Calculated properties

MACE-MPA-0 (machine-learned potential) gives Ta3MoN4 (P2/m) a V/N of 10.7 A^3/atom.